First-principles data

Sr3PtGa3Ge2 (space group P31m, trigonal), neutral Pt_Ga, cell size N_atoms = 27; DFT-PBEsol; DOS near EF (about ±0.4 eV) 0.454 states/eV per atom
CaYPd6 (space group P4/mmm), neutral Y vacancy, 32-atom cell; SCAN+rVV10; DOS near EF (about ±0.4 eV) 0.772 states/eV per atom
Hf3RhCoCuAl3 (space group P-6); DFT-r2SCAN; lattice constant a 7.097 Å; unit-cell parameter c 3.301 Å
Pt4CuSe8 (space group R-3m); DFT-r2SCAN; lattice constant a 7.416 Å; unit-cell parameter c 17.91 Å